According to PET-MAD-S 1.6 (machine-learned potential), TaNb2Mo2W (space group No. 12) has a bulk modulus B0 of 162 GPa. According to SevenNet-0 (machine-learned potential), Gd3Ni3AlGa2 (space group No. 38) has a bulk modulus B0 of 94 GPa. According to MACE-MPA-0 (machine-learned potential), Cr4AuGaC2 (space group P-6m2) has a bulk modulus B0 of 178 GPa. At the r2SCAN meta-GGA level, ordered Cd0.5Hg0.5BeTe2 (space group No. 121) shows a bulk modulus B0 of 49 GPa. At the HSE06 hybrid DFT level, In3Ga3AsP5 (space group No. 6) shows a bulk modulus B0 of 69 GPa. At the HSE06 hybrid DFT level, ordered MgAl0.5Ga1.5O4 (space group No. 166) shows a bulk modulus B0 of 191 GPa. According to DFT (PBEsol), La2FePdO6 (space group R-3) (remark: not the ground state) has a bulk modulus B0 of 144 GPa. At the DFT (PBEsol) level, Sc2Pt10SiGe (space group I4/mmm) shows a bulk modulus B0 of 224 GPa. At the DFT (PBEsol) level, FeCoZn (space group I4mm) shows a bulk modulus B0 of 163 GPa. According to PET-MAD-S 1.6 (machine-learned potential), ordered LuSe0.5S0.5 (space group No. 123) has a bulk modulus B0 of 95 GPa. According to PET-OMat-S (machine-learned potential), LaAgW2O8 (space group I-4) has a bulk modulus B0 of 69 GPa. According to PET-MAD-S 1.6 (machine-learned potential), Mg2CdSc6In3 (space group No. 12) has a bulk modulus B0 of 59 GPa.